| Crystal | Symmetry | Case | Method | Result |
|---|---|---|---|---|
| magnesium molybdenum silicide MgMo₂Si₂ | P4/mbm, No. 127 | - | r2SCAN+SOC | formation energy -0.35 eV per atom |
| (010) Cu₂CdGeSSe₃ surface | Cm, No. 8 | 12.0 Å thin film | DFT-r2SCAN | E_vac − E_CBM 4.58 eV |
| La₂Fe₂P₂N | C2/m, No. 12 | - | DFT-HSE06 | computed energy band gap 0.00 eV |
| Pb4Cd2Se3Te3 | Cm | Ga substituting for Pb (site 2 of 4), 1 in 12 | DFT-r2SCAN | ΔE_sub 0.92 eV |
| CaPb2Te3 | Immm | (010) surface, 6.4 Å film | r2SCAN+rVV10 | E_vac − E_CBM 2.91 eV |
| TaSnS₃Se | P3m1, No. 156 | substitutional P impurity at the S site (P_{S}) (site 2 of 3), 1 in every 12 substituted | rev-vdW-DF2 | density of states N(E) averaged over approximately EF ± 0.4 eV 0.383 states/eV per atom |
| cobalt zirconium niobium germanide Co₄ZrNbGe₄ | Cmmm, No. 65 | - | SOGGA | atomic volume 13.7 A^3/atom |
| (11-20) In₃AlAs₂Sb₂ surface | P3m1, No. 156 | 10.9 Å thin film | DFT-HSE06 | computed energy band gap 1.32 eV |
| Ag-In-Sn compound Ag₃In₂Sn₂ | C2/m, No. 12 | - | DFT-PBEsol | incompressibility 63 GPa |
| Mg-Y-Rh compound MgYRh | Pnma, No. 62 | substitutional Zn impurity at the Mg site (Zn_{Mg}), 1 in every 8 substituted | DFT-PBEsol | density of states N(E) averaged over approximately EF ± 0.4 eV 0.508 states/eV per atom |
| titanium palladium germanide TiPdGe | P6₃mc, No. 186 | - | DFT-PBEsol | incompressibility 150 GPa |
| Ti₃GeO₈ | P2, No. 3 | substitutional S impurity at the O site (S_{O}) (site 4 of 4), 1 in every 32 substituted | DD-RSH-CAM | computed largest Eg near the Fermi energy 3.605 eV; computed HOMO-LUMO energy gap ΔEHL 3.605 eV |
| V₂SiO₅ | I4₁/amd, No. 141 | substitutional Cd impurity at the vanadium site (Cd_{V}), 1 in every 8 substituted | DFT-r2SCAN | computed HOMO-LUMO energy gap ΔEHL 0.000 eV |
| Ta4Al2CN | P-3m1 | neutral O interstitial, 32-atom cell | r2SCAN-L | density of states N(E) averaged over approximately EF ± 0.4 eV 0.311 states/eV per atom |
| cesium iron gallium fluoride CsFeGaF₆ | P312, No. 149 | - | DFT-r2SCAN | highest spin moment of any atom 3.606 Bohr magnetons |
| Mg-La-Y-Al compound MgLaYAl | F-43m, No. 216 | - | MACE-MPA-0 (machine-learned potential) | Hill-averaged shear modulus GH 30.44 GPa; polycrystalline Young's modulus (Hill) 75.80 GPa; C11 71.36 GPa; C12 38.64 GPa; C44 46.08 GPa; Poisson's ratio (Voigt–Reuss–Hill average) 0.245 |